Q: What does r2SCAN+rVV10 give for Cd₃Hg₃Sb₃Se₁₂SnTl (R3, #146)?
A: The net magnetization is 0.00 μB per atom.

Q: What does r2SCAN meta-GGA give for the (010) surface of Be2As2O7 (Pmn21)?
A: The surface formation energy is 0.44 J/m2.

Q: What does DD-r2SCANH with spin-orbit coupling give for Na4Ba3SrTi4Ta4O24 (R3m)?
A: The calculated electronic band gap is 4.05 eV.

Q: What does r2SCAN meta-GGA give for the (100) AsGa₂Ge₂ surface (I4₁/amd, #141)?
A: The surface formation energy is 0.87 J/m2.

Task: estimate the HSEsol result for Ga₄SiTe₄ (I4̄, #82).
Answer: E_f -0.35 eV atom⁻¹

Q: What does r2SCAN meta-GGA give for Ge₃S₈Si (I4̄, #82)?
A: The electronic contribution to the dielectric constant from r2SCAN is 5.12.

Task: estimate the r2SCAN meta-GGA result for MoRe (P4₂/mmc, #131).
Answer: ω_log 14.8 meV, clean-limit London penetration depth (r2SCAN) 56 nm, clean-limit coherence length (r2SCAN) 13 nm, relative width of the superconducting gap distribution on the Fermi surface (r2SCAN functional) 26 % and r2SCAN-calculated λ × mean-squared phonon energy 408 meV²

Task: estimate the r2SCAN meta-GGA result for AlGa₃Se₄ (P3m1, #156).
Answer: bulk modulus K 22 GPa

Task: estimate the r2SCAN+rVV10 result for In₇N₈Y (P3m1, #156).
Answer: E_f -0.34 eV atom⁻¹

Task: estimate the r2SCAN meta-GGA result for Be₃GeMgN₄ (P3m1, #156).
Answer: E_f -0.89 eV atom⁻¹

Task: estimate the HSE06 hybrid DFT result for As₆CaSi₄Zn₂ (P3, #143).
Answer: calculated smallest direct gap 1.37 eV and calculated E_g^SOC 1.27 eV

Q: What does r2SCAN meta-GGA give for AcTaO4 (Pca21)?
A: The net magnetization is 0.00 μB per atom.

Task: estimate the r2SCAN meta-GGA result for Ca3YO4 (R-3m).
Answer: bulk modulus K 128 GPa

Task: estimate the r2SCAN meta-GGA result for Hf₇Mg₅N₁₄Zr₂ (C2/m, #12).
Answer: difference in %R between polarizations (λ = 555 nm) 4 points

Task: estimate the r2SCAN meta-GGA result for Al₄La₃O₇ (C2/m, #12).
Answer: D_calc 5.82 g/cm³, cohesive energy E_c 6.18 eV atom⁻¹ and total density of states (TDOS) at E_F 0.13 per eV per atom

Q: What does r2SCAN meta-GGA give for CuDyNiSi₂ (P4/nmm, #129)?
A: The E_f is -0.77 eV atom⁻¹.